Compound; Symmetry; Case; Theory; Median mean free path (MFP) of heat-conducting phonons [nm]; Thermal-conductivity-weighted median phonon group velocity [km/s]; Median τ of heat-carrying phonons [ps]
cubic barium yttrium oxide; Fd-3m; temp. 300 K; r²SCAN; 61; 2.6; 20
rhombohedral Zn4Se3S; R3m; temp. 300 K; r²SCAN; 210; 2.4; 79
rhombohedral hexalithium uranate; R-3m; temp. 600 K; r²SCAN; 18; 3.2; 5.8
tetragonal Mg2CdZnO4; I-42m; temp. 300 K; r²SCAN; 72; 3.5; 23
cubic La3In2Ga3O12; Ia-3d; temp. 300 K; r²SCAN; 120; 3.0; 29
Ba2MoO5; Pna21; at 600 K; r²SCAN; 6.1; 2.2; 2.9
rhombohedral CaBiO3; R3; temp. 600 K; r²SCAN; 23; 2.4; 8.2
monoclinic Ba3SrMg2Si4O14; Cm; temp. 300 K; r²SCAN; 36; 2.8; 13
monoclinic Nb2Se; C2/m; temp. 300 K; r²SCAN; 28; 2.5; 11
monoclinic RbCr3S5; C2/m; temp. 600 K; r²SCAN; 9.4; 2.6; 3.9
kyawthuite (BiSbO4); C2/c; at 300 K; r²SCAN; 30; 2.3; 15
Gd2TiO5; P21/c; at 600 K; r²SCAN; 16; 2.7; 5.3
Lu2CdSe4; Fd-3m; at 300 K; r2SCAN+rVV10; 120; 1.8; 59
orthorhombic Al5O3N3; Pmm2; temp. 300 K; r²SCAN; 120; 4.8; 23
tetragonal Rb2NaVOF5; I4mm; temp. 300 K; r2SCAN+U; 20; 2.4; 7.8
orthorhombic Cu3NbSe2S2; Cmm2; temp. 600 K; r²SCAN; 36; 2.1; 15